Calculated properties

Crystal; System; Method; Remark; Ionisation energy [eV]
Bi6SSe4Te4; 2D form; PBEsol0; doubtful; 6.5
WS2; 2D form, in-plane strain: +1%, biaxial; HSE06; -; 6.3
Mo2SeS3; sheet, -0.8% biaxial strain in its plane; PBEsol; -; 5.8
GeAsSe; 2D form, in-plane strain: +3%, biaxial; r²SCAN; -; 5.9
BiTeCl; 2D form; PBE; doubtful; 5.8
CrPS4; 2D form, in-plane strain: -0.5%, biaxial; PBE; -; 5.8
NbAlAs2Br2; 2D form; PBE; doubtful; 5.4
BiSbSeTe2; 2D form, uniaxially strained by -3% along a shortest lattice vector; r²SCAN; -; 5.1
ZrTiSeS3O2; sheet, +1% biaxial strain in its plane; HSE06; doubtful; 5.9
Bi3SbTe6; 2D form; HSE06@PBE; -; 5.4
ZrSn2PtSe8; sheet, +0.75% biaxial strain in its plane; PBE; -; 5.8
SbSBr; sheet; LDA; -; 6.0
MoSe2; 2D form, in the MoS2 lattice; revPBE+SOC; -; 4.9
MnBi2Te4; sheet; PBE; -; 4.6
PtS2; sheet; PW91; -; 6.4
PtZrS2Se2; 2D form; PBEsol; -; 5.4
In2S3; sheet; PBE; -; 6.9
BiSbI6; 2D form, uniaxially strained by +2% along a shortest lattice vector; LDA; -; 6.2
AsSbSe2Te; 2D form; optB86b-vdW; doubtful; 5.7
ordered WSe1.5Te0.5; 2D form; PBE; doubtful; 5.2
CdI2; 2D form; PW91; -; 6.4
GeBi2Te4; 2D form, uniaxial strain of +1% in the sheet plane, transverse to the shortest primitive vector, no Poisson relaxation; PBEsol; doubtful; 4.7
GeSnS2Se2; 2D form, ε_xx = +2.4%, other strain components zero, x ∥ shortest lattice vector; r²SCAN; -; 6.4
BSb; 2D form; PBEsol; -; 4.6